DFT results

InGaZnO₄ (amorphous, low density, 5.24 g/cm³), O atom (bonded to 1 In, 1 Ga and 1 Zn at 1.81 to 2.04 Å), sample 5, generated by quenching, no defect introduced by r2SCAN (remark: such values missed their lab check; a learned potential made the glass) -> ¹⁷O QCC (C_Q) 5.43 MHz, quadrupolar asymmetry parameter ηQ 0.71